Calculated properties

* Li2ZrTeO6 (R3): r2SCAN specific heat c_v at 298 K 0.561 J g⁻¹ K⁻¹
* Cs3In2Cl9 (R-3c): r²SCAN+rVV10 specific heat c_v at 298 K 0.352 J g⁻¹ K⁻¹
* Mg2MnS6Sc2 (C2/m, #12): r2SCAN specific heat c_v at 298 K 0.644 J g⁻¹ K⁻¹
* LaScTe3 (Pnma, #62): r²SCAN+rVV10 specific heat c_v at 298 K 0.213 J g⁻¹ K⁻¹
* ordered Mg0.5Cd0.5Se (P3m1, #156): r²SCAN+rVV10 specific heat c_v at 298 K 0.319 J g⁻¹ K⁻¹
* AgBi2ClSe3 (P21/m, #11): r²SCAN+rVV10 specific heat c_v at 298 K 0.213 J g⁻¹ K⁻¹
* AuRbS (Cmcm, #63): r²SCAN+rVV10 specific heat c_v at 298 K 0.226 J g⁻¹ K⁻¹
* Ce2(CN2)N2 (P-3m1): r2SCAN specific heat c_v at 298 K 0.372 J g⁻¹ K⁻¹
* Ca5V3O12F (calcium fluorovanadate) (P-1, #2): r2SCAN specific heat c_v at 298 K 0.708 J g⁻¹ K⁻¹
* LiNbO6U (P21/c, #14): r2SCAN specific heat c_v at 298 K 0.398 J g⁻¹ K⁻¹
* LiAlSi (F-43m): r2SCAN specific heat c_v at 298 K 1.01 J g⁻¹ K⁻¹
* CrLaO6Sb (Cc, #9): r²SCAN+U specific heat c_v at 298 K 0.411 J g⁻¹ K⁻¹
* CFLaN2 (P21/m, #11): r2SCAN specific heat c_v at 298 K 0.455 J g⁻¹ K⁻¹
* LaLi2NaP2 (P-3m1, #164): r2SCAN specific heat c_v at 298 K 0.560 J g⁻¹ K⁻¹
* Cd3S2Te (Fdd2, #43): r²SCAN+rVV10 specific heat c_v at 298 K 0.267 J g⁻¹ K⁻¹
* NaAgPbBr4 (Imma): r²SCAN+rVV10 specific heat c_v at 298 K 0.260 J g⁻¹ K⁻¹
* Ca2O6RuSb (P21/c, #14): r2SCAN specific heat c_v at 298 K 0.489 J g⁻¹ K⁻¹
* AlNbO4 (aluminum niobate) (P2/c, #13): r2SCAN specific heat c_v at 298 K 0.568 J g⁻¹ K⁻¹
* AgScSeS (Cm): r2SCAN specific heat c_v at 298 K 0.357 J g⁻¹ K⁻¹
* GaPt2SbTi2 (I-42d, #122): r2SCAN specific heat c_v at 298 K 0.207 J g⁻¹ K⁻¹
* K2LiMnO4 (C2/m): r²SCAN+U specific heat c_v at 298 K 0.774 J g⁻¹ K⁻¹
* BaCuTe3Y (Cmcm, #63): r²SCAN+rVV10 specific heat c_v at 298 K 0.217 J g⁻¹ K⁻¹
* YbI2 (ytterbium(II) iodide) (P-3m1, #164): r²SCAN+rVV10 specific heat c_v at 298 K 0.173 J g⁻¹ K⁻¹
* S2SmTl (R-3m, #166): r²SCAN+rVV10 specific heat c_v at 298 K 0.226 J g⁻¹ K⁻¹